monoclinic HfO2 (P21/c), Sn on Hf's site next to Ti on Hf's site, charge +1, spin 1/2, about C1 symmetry, nucleus: O with 1 Sn at 2.03 Å and 2 Hf at 2.07 to 2.18 Å, 2.8 Å from the atom with the most spin by DFT-HSE06 => ¹⁷O A_iso -3.67 MHz, uniaxial hyperfine constant b of the oxygen-17 nucleus (A∥ = a + 2b) -4.71 MHz, ¹⁷O quadrupole coupling constant -4.23 MHz, nuclear quadrupole coupling asymmetry η 0.49, atomic spin population (Voronoi partitioning) 0.024 electrons, s-orbital spin population in the atom's PAW sphere 0.001 electrons
α-Al₂O₃, O-site N next to Al-site Zn, charge +1, spin 1/2, about C1 symmetry, nucleus: O with 4 Al at 1.85 to 2.01 Å, 2.59 Å from the atom with the most spin by DD-PBE0 on HSE06 geometries (remark: this charge is never the stable one) => ¹⁷O A_iso -16.1 MHz, uniaxial hyperfine constant b of the oxygen-17 nucleus (A∥ = a + 2b) -7.34 MHz, ¹⁷O quadrupole coupling constant 2.22 MHz, atomic spin population (Voronoi partitioning) 0.040 electrons